Computed values

GGA-PBEsol run on Al3NAs2 (P3m1) (remark: without LO-TO splitting) finished: highest phonon wavenumber at q = 0 (without LO–TO splitting) = 696 cm⁻¹
GGA-PBEsol run on Al2Ga2N3P (#156) (remark: without LO-TO splitting) finished: highest phonon wavenumber at q = 0 (without LO–TO splitting) = 702 cm⁻¹
vdW-DF3-opt2 run on NbTiVW (#216), ε_biax = +0.75% in the (001) plane (remark: without LO-TO splitting) finished: highest phonon wavenumber at q = 0 (without LO–TO splitting) = 236 cm⁻¹
HSE run on Hg8SeTe7 (P3m1) (remark: without LO-TO splitting) finished: highest phonon wavenumber at q = 0 (without LO–TO splitting) = 162 cm⁻¹